Compound  Case  Functional  Remark  Result
amorphous In-Ga-Zn oxide (In:Ga:Zn = 3:2:1)  Ga atom (bonded to 4 O at 1.82 to 1.88 Å), defect-free, quenched sample 4  LAK on r2SCAN geometries  such values missed their lab check; a learned potential made the glass  quadrupole coupling C_Q of ⁷¹Ga 10.0 MHz
In-Ga-Zn oxide (amorphous, 1:3:6 metal atomic ratio)  Zn atom (neighbours O at 1.86, 1.89 and 1.93 Å; nearest metal Ga at 2.98 Å; 3.65 Å from the defect) at interstitial H (charge +1; as a hydroxyl; nearest metals Zn at 2.2 Å, Zn at 2.4 Å, Ga at 2.4 Å, In at 2.7 Å and Zn at 2.8 Å)  LAK ΔSCF on r2SCAN geometries  not checked against measurements; a learned potential made the glass; without the cell's charged background, about 0.2 eV higher per unit of positive charge  core-level Zn 2p binding-energy shift (relative to its element's mean in the defect-free film) 0.63 eV
aqueous oxidation of the Si-Sb bond of SiF3-SbH2 (a cluster model of antimony-doped silicon) by H2O2  with 3 extra water molecules treated explicitly, 1 mol L⁻¹ etchant, oxidation via a multistep mechanism  ωB97M-V/SMD//B3LYP-D4  this method missed its lab check  gas-phase electronic part of the Gibbs energy barrier at 25 °C -18.2 kJ/mol; continuum solvation part of the Gibbs energy barrier at 25 °C 25.3 kJ/mol; zero-point part of the Gibbs energy barrier at 25 °C -0.5 kJ/mol; thermal enthalpy part of the Gibbs energy barrier at 25 °C -0.8 kJ/mol; entropic (-TΔS) part of the Gibbs energy barrier at 25 °C 54.3 kJ/mol
hydroxylated bixbyite In2O3(111), with 3.4 bridging OH per nm²  reaction O-H* + SnI4 → O-SnI3* + HI (first ligand exchange), 1.78 nm² cell  HSE06-D3(BJ)//r2SCAN+rVV10  r2SCAN+rVV10 missed its lab check on barriers; a lower path may exist; the saddle may be that of another motion  activation barrier (from the adsorbed state) 1.67 eV; transition-state energy (relative to the separated reactants) -0.44 eV; reverse barrier (from an intermediate) 0.50 eV; overall barrier (largest rise from any state to a later one, desorption included) 2.04 eV
α-cristobalite SiO2(101) with 4.9 single silanols per nm²  reaction O-SiH2(NEt2)* + OH → O-SiH2(OH)* + NEt2 (ligand's substitution by a radical; following O-H* + SiH2(NEt2)2 → O-SiH2(NEt2)* + HNEt2; the grafted Si is bonded to one O of the surface), 1.63 nm² cell  rev-vdW-DF2//r2SCAN+rVV10  not checked against measurements  reaction energy (from the separated reactants to the separated products) -1.33 eV; reaction energy (from the separated reactants to the separated products, at the best site found) -1.62 eV; reaction energy (from the separated reactants to the adsorbed products, before desorption) -2.10 eV; desorption energy of the gaseous product 0.77 eV
interstitial oxygen near the interface of SiO₂ with Si₀.₇₅Ge₀.₂₅(001) pseudomorphically strained to Si  1.8 Å into Si₀.₇₅Ge₀.₂₅ from interface 1, Si coordination 2 (charge 0) and 2 (charge -2)  r²SCAN  one site in one model; its rebonding leaves an atom further out short of a bond; the defect moves or rebonds away from this site; its depth differs with its charge; the same calculation in HSE06 missed its lab check  effective correlation energy U (charge -1) -2.57 eV
gas-phase dissociative electron attachment e⁻ + Hf(GeH3)(NMe2)3 → Hf(GeH3)(NMe2)2 + NMe2⁻  -  r2SCAN-D4//ωB97X-D3(BJ)  not checked against measurements  thermochemical threshold energy at 0 K 3.74 eV
atomic N adsorbed on GaAs(110), with one OH on each top Ga and one H on each top As  coverage 0.74 per nm²  r2SCAN+rVV10  the surface is metastable, as it has a lower form; at best metastable, as a reacted form is lower in r2SCAN+rVV10; a bond of the surface opens  net Bader charge on the adsorbate -1.39 e; vacuum level shift on adsorption 0.24 eV; magnitude of the adsorbate's Hirshfeld spin moment 0.38 μB
clean wurtzite ZnO(101̄0)  surface Zn atom (bonded to 3 O, and to C of the adsorbate; 0.3 Å above the adsorbate-free surface's top heavy atom) beside the adsorbed product of the step InMe3 → InMe2* + Me*, adsorbed at a surface density of 0.75 × 10¹⁴ per cm²  r2SCAN+rVV10  the product may have lower forms  shortest bond length Zn-O 2.04 Å; longest bond length Zn-O 2.06 Å; bond length Zn-C (to the adsorbate) 1.97 Å
sphalerite-structure GaN:(Mg,Sn) with 25 at.% Mg and 25 at.% Sn relative to all cations  fully relaxed Ga₂₄Mg₁₂Sn₁₂N₄₈ supercell, one special quasi-random structure  r2SCAN+rVV10  -  volume per cation site 25.11 Å³
epitaxial Al₀.₂₅Ga₀.₇₅N on GaN(0001) with no misfit strain relaxation  N atom (bonded to 1 Al at 1.90 Å and 3 Ga at 1.95 to 2.00 Å; 3.1 Å from the defect's centre; 1.6 Å into the Al0.25Ga0.75N from the interface at the N face (000-1) of GaN) at an N vacancy (charge 0; spin moment 1 μB; 1.6 Å into the Al0.25Ga0.75N from the interface at the N face (000-1) of GaN) in a stack  r2SCAN ΔSCF on HSE06 geometries  atoms' shifts narrowly missed their lab check; one small model of the interface; the alloy is an ordered stand-in; the mean of any spin-split line; includes this model's interface dipole  core-level N 1s binding-energy shift (relative to the mean line inside the GaN without the defect) -0.14 eV
gaseous NbCl5(C2H4)  name: pentachloro(ethylene)niobium  ωB97M-V//ωB97X-D3(BJ)  -  C 2p share of the orbital emptied by vertical ionization 55 %; Cl 3p share of the orbital emptied by vertical ionization 41 %; root-mean-square radius of the orbital emptied by vertical ionization 2.3 Å